When a Zn atom (bonded to 4 O at 1.94 to 2.02 Å) in amorphous In-Zn oxide (In:Zn = 1:3) (defect-free, quenched sample 6) is calculated with HSE06 on r2SCAN geometries (remark: such values missed their lab check; a learned potential made the glass), the electric quadrupole interaction constant C_Q(⁶⁷Zn) is -13.4 MHz.
We ran PBE0-D3(BJ)//ωB97X-D3(BJ) on the gas-phase dissociative ionization e⁻ + SiBr(NMe2) → SiBr + NMe2⁺ (rearranged) + 2 e⁻ (remark: not checked against measurements) and found that its thermodynamic threshold energy at 0 K is 9.74 eV.
When gaseous SiF(NH2)2 (name: diamidofluorosilicon) is calculated with binary-encounter-Bethe (BEB) theory on G0W0 levels//ωB97X-D3(BJ) (remark: not checked against measurements), the total EI cross section (70 eV) is 9.54 Å², the total EI cross section (100 eV) is 9.47 Å², the total EI cross section (200 eV) is 7.77 Å², the total EI cross section (500 eV) is 4.69 Å² and the total EI cross section (1000 eV) is 2.88 Å².
We ran DFT (r2SCAN) on an O atom (bonded to 2 In and 1 Ga; 3.31 Å from the defect) at an O vacancy holding two H (charge +2; as one H on metal and a hydroxyl; the missing O was bonded to 3 Ga; nearest metals Ga at 2.0 Å, Ga at 2.1 Å, Ga at 2.3 Å, Ga at 2.8 Å and Ga at 3.1 Å) in amorphous In-Ga oxide (In:Ga = 1:2) (remark: not checked against measurements; a learned potential made the glass; without the cell's charged background, about 0.2 eV higher per unit of positive charge; with the core hole its sign may differ) and found that its O 1s binding energy shift without final-state effects, relative to the O average in the defect-free film is 0.09 eV and its initial-state O 1s core-level shift (CLS) from the same atom's binding energy in the pristine structure is -0.15 eV.
We ran PBEsol on HSE06 geometries on an aluminum vacancy defect neighboring a hafnium-for-aluminum substitution in wurtzite aluminum nitride (charge 0, spin 1, about Cs symmetry, nucleus: N with 3 Al at 1.87 to 1.89 Å, with the most spin, mean of 2 alike) and found that its isotropic part of the nitrogen-14 hyperfine tensor is 10.5 MHz, its ¹⁴N dipolar HFCC A$_{dip}$ (A∥ = A$_{iso}$ + 2A_dip) is 16.1 MHz, its C$_{Q}$(¹⁴N) is 4.67 MHz and its atomic spin population (Voronoi partitioning) is 0.718 electrons.
We ran DFT-LDA on wurtzite ZnS with Mg on 4.17% of the cation sites (stress-free, one quasi-random Zn46Mg2S48 cell, single domain) (remark: not checked against measurements) and found that its stiffness coefficient C11 is 134 GPa, its stiffness coefficient C12 is 65 GPa, its stiffness coefficient C13 is 51 GPa, its stiffness coefficient C33 is 159 GPa and its stiffness coefficient C44 is 30 GPa.
We ran DD-PBE0 on r2SCAN geometries on Rh interstitial in a-Si$_{4}$O$_{5}$N$_{2}$ (E$_{F}$ − E$_{VBM}$ = E$_{g}$/2) (remark: not checked against measurements; a learned potential made the glass; no lower charge was tried) and found that its ground-state charge state is 0.00 e.
We ran HSE06 ΔSCF on r2SCAN geometries on a strontium-for-hafnium substitution neighboring an aluminum-for-hafnium substitution in monoclinic hafnium oxide (P2$_{1}$/c, No. 14) (charge -3, atom: Al with 6 O at 1.80 to 2.22 Å, part of the defect) (remark: such values missed their lab check, which had only other elements) and found that its Al 2p core-level shift with respect to Al_Hf in the -1 charge state is -0.76 eV.